r2SCAN+rVV10 gives a free-standing (110) slab of tetragonal (P42/nmc) ZrO₂ with 6 cation layers (top and bottom surfaces each with 1 × (3 O removed, 2 N put in their place) per 26 Å² in-plane cell, indices in the 3.6 × 3.6 × 5.2 Å basis) (remark: the same calculation in HSE06 missed its lab check; it may have no barrier to the lower form; only metastable; the k-mesh can miss a band edge) an ionization energy from the bulk VBM averaged over both surfaces of 8.29 eV.